Compound	Space group	System	Functional	Remark	Result
Ba4TiN4	P-1	Si on N's site, site 2i at 0.08 0.64 0.14	r2SCAN with HSE06 band edges	further charges may be stable	PL band width W(300 K) for hole capture by the -1 state 0.32 eV
α-Al₂O₃	-	Mg_Al defect	DD-RSH-CAM	further charges may be stable	PL band width W(300 K) for electron capture by the 0 state 0.90 eV
M-LiTa₃O₈	-	Liᵢ defect	DD-RSH-CAM	further charges may be stable	PL band width W(300 K) for hole capture by the 0 state 0.65 eV
wolframite-type InTaO₄	-	In_Ta defect	r2SCAN with HSE06 band edges	further charges may be stable	PL band width W(300 K) for electron capture by the -1 state 0.63 eV
chalcopyrite ZnSiP₂	-	v_P defect	r2SCAN with HSE06 band edges	-	PL band width W(300 K) for electron capture by the +1 state 0.28 eV
MgBeO2	Pna21	Tb on Mg's site	r2SCAN with HSE06 band edges	further charges may be stable	PL band width W(300 K) for hole capture by the 0 state 0.81 eV
titanite-type CaAlTaO₅	-	Mn_Ta defect	r2SCAN with HSE06 band edges	-	PL band width W(300 K) for hole capture by the -2 state 0.77 eV
Y₄Hf₃O₁₂	P-1	N_O defect, site 2i at 0.48 0.12 0.41	r2SCAN with HSE06 band edges	-	PL band width W(300 K) for electron capture by the 0 state 0.68 eV
MgZrN₂	R-3m	v_N defect	r2SCAN with HSE06 band edges	further charges may be stable	PL band width W(300 K) for electron capture by the +3 state 0.48 eV
elpasolite Cs₂NaErCl₆	-	v_Cs defect	r2SCAN+rVV10 with HSE06 band edges	further charges may be stable	PL band width W(300 K) for electron capture by the 0 state 0.77 eV
monazite-type BiPO₄	-	Liᵢ defect	r2SCAN with HSE06 band edges	further charges may be stable	PL band width W(300 K) for hole capture by the 0 state 0.73 eV
Ag₂SO₃	P2₁/c	Cd_Ag defect, site 4e at 0.37 0.11 0.56	r2SCAN with HSE06 band edges	-	PL band width W(300 K) for hole capture by the 0 state 0.49 eV